Calculated properties

r²SCAN+D4, averaged at 300 K run on ClHgI (Pmmn, No. 59) finished: mean hole effective mass m_h* = 1.27 m₀
r²SCAN+rVV10, averaged at 300 K run on AlS2Tl (I4/mcm, No. 140) finished: mean hole effective mass m_h* = 0.643 m₀
r²SCAN+rVV10, averaged at 300 K run on IMnSbSe2 (C2/m, No. 12) finished: mean hole effective mass m_h* = 2.06 m₀
r²SCAN, averaged at 300 K run on KLiS2Zn (P3m1, No. 156) finished: mean hole effective mass m_h* = 1.61 m₀
r²SCAN+rVV10, averaged at 300 K run on Cu3HfLiTe4 (P-43m, No. 215) finished: mean hole effective mass m_h* = 0.67 m₀
r²SCAN+D4, averaged at 300 K run on Cl2Ge2Se (P-3m1, No. 164) finished: mean hole effective mass m_h* = 0.76 m₀
r²SCAN, averaged at 300 K run on orthorhombic BeN2Si finished: mean hole effective mass m_h* = 1.64 m₀
r²SCAN+rVV10, averaged at 300 K run on NaO3Ta (R-3c, No. 167) finished: mean hole effective mass m_h* = 3.839 m₀